| compound | case | functional | remark | average ICOHP of the intact Si–Si back bonds before surface modification, for a lifted surface Si that binds 3 added H [eV] | average ICOHP per intact back bond to Si on the modified surface (raised surface Si coordinated by 3 added H) [eV] |
|---|---|---|---|---|---|
| Si(111)(2×2) + 15.6 H/nm², adsorbed on the bare adatom–rest-atom surface | surface unit cell of 1.53 nm² | r²SCAN+rVV10 | a rebuilt layer, which a real surface needn't reach; from a provisional projection | -5.51 | -5.52 |